crystal  symmetry  system  method  remark  result
MnAu4Mg3  #139  -  DFT-PBEsol  -  N(E) within ~0.2 eV of EF 0.342 states/eV per atom; spin polarisation near the Fermi level -13.62 %; largest single-site spin moment (m_max) 3.811 μB; E_MCA (positive: easy axis, negative: easy plane) -0.176 meV/atom; MAE density (easy axis if positive) -1.679 MJ/m³; orbital magnetic moment μL of the most magnetic species -0.034 μB
CsKTeSe  #156  -  DFT-HSE06  doubtful: two programs disagree under PBEsol  lattice constant c 6.701 Å
Y3TaCo8  R3m  -  optB88-vdW  -  net magnetic moment μ 0.00 μ_B/atom
Hf3Zr2VN6  #156  biaxial ε∥ = -1%, (0001) plane  AM05  -  theoretical VBM–CBM gap 0.00 eV
BaRhSbO6  #163  lattice parameters set to BaRhBiO6 values  PBEsol+DMFT  -  largest paramagnetic-state d-shell local moment at long times 1.380 μB; max. instantaneous d moment 1.878 μB
Pd6PTe2  #107  -  DFT-r2SCAN  -  crystal density 9.326 g/cm3; average nearest-neighbor distance 2.629 Å; a 4.079 Å; mean bond length between the P site and its 12 nearest neighbours 2.765 Å
Zr2Mn6B  Fm-3m  spins up-up-down  DFT-r2SCAN  -  largest single-site spin moment (m_max) 2.841 μB
Zr2ZnAl  #47  -  HSE12  -  theoretical VBM–CBM gap 0.00 eV
Au4CuGa  #65  -  DFT-PBEsol  -  Debye temperature from elastic constants 164.6 K
Cd3SnS2Se2  #25  -  DFT-PBEsol  -  cell volume per atom 21.8 Å^3/atom
CrIr2  #63  -  DFT-HSE06  -  N(E) within ~0.2 eV of EF 0.553 states/eV per atom
KMnBiCl6  #149  spin-polarized, FM  DFT-HSE06  -  theoretical VBM–CBM gap 4.70 eV